Computed values

compound	symmetry	method	result
Sc4SbS3	P6_3/mmc	Meep, on r2SCAN	polarization extinction ratio (PER) of the wire grid at 365 nm 11.5 dB; transmittance of the wire-grid polariser at a wavelength of 365 nm 65 %
ZrSnO4(1 1 -1) slab	P2/c	r2SCAN meta-GGA	γ_surf 1.31 J/m^2